First-principles data

[transition-state theory on r²SCAN-D4//PBE0-D3(BJ)] gas-phase reaction AlI3 + H2S → AlI2(SH) + HI (remark: not checked against measurements; the saddle lies below the separated products; the barrier from the reactants' complex may be much higher): log10 of the rate per molecule in s⁻¹ under 100 Pa of the co-reactant (200 °C) = 1.9, log10 of the rate per molecule in s⁻¹ under 100 Pa of the co-reactant (300 °C) = 2.1, log10 of the rate per molecule in s⁻¹ under 100 Pa of the co-reactant (400 °C) = 2.3